We ran PBEsol on Tl2WBr6 [I4/m] and found that its elastic constant C33 is 24.73 GPa, its elastic constant C44 is 4.51 GPa, its Poisson's ratio (Hill average) is 0.377, its longitudinal speed of sound in a polycrystal is 1.969 km/s, its transverse speed of sound in a polycrystal is 0.875 km/s and its elastic Debye temperature is 95.63 K.

When MgCd5SeTe5 [Pm] is calculated with LDA, the calculated widest gap near the Fermi level is 0.525 eV and the calculated gap between filled and empty levels is 0.525 eV.

When N substituting for O (next to 2 H) in H2FePO5 [C2/c] (dopant: N, 10%) is calculated with TASK (remark: not the ground state), the net spin moment of the cell is 9 μB and the largest spin moment on one atom is 4.140 μB.

We ran LDA on the (110) face of ZnO (zinc oxide) [I4/m] (11.6 Å thick) and found that its electron affinity is 4.75 eV. When ZnO (P63mc) is measured, the electron affinity is 4.35 eV (approximate).

We ran r²SCAN on YScAg4 [P4/mmm] and found that its density of states within about 0.4 eV of the Fermi level is 0.403 states/eV per atom.

We ran r2SCAN+D3(BJ)-ATM on the (110) surface of SrCaO2 [P4/mmm] (7.4 Å film) and found that its ionization energy is 3.77 eV.

When Ca2Pd3Bi [R-3m] is calculated with r²SCAN, the lattice constant a is 5.688 Å and the lattice constant c is 13.57 Å.

We ran PBEsol on the (11-20) face of MgHfAs2 [R3m] (3.8 Å thick) and found that its calculated smallest direct gap is 0.436 eV.